Calculated properties

Within r2SCAN+rVV10, AlN:In (8.33 cat%), layered hexagonal structure with the layers fixed flat (film constrained in plane to the (0001) net of the wurtzite phase, equibiaxial strain +3%, alloy modeled by one Al$_{44}$In$_{4}$N$_{48}$ SQS) (remark: not checked against measurements) is found to have an a-axis length of 3.232 angstrom and a c lattice parameter of 4.358 angstrom.
Within PBEsol, GaN:Sc (33.3 cat%), layered hexagonal structure with the layers fixed flat (film constrained in plane to the (0001) net of the wurtzite phase, equibiaxial strain -3%, alloy modeled by one Ga$_{32}$Sc$_{16}$N$_{48}$ SQS) (remark: not checked against measurements) is found to have an a-axis length of 3.200 angstrom and a c lattice parameter of 5.651 angstrom.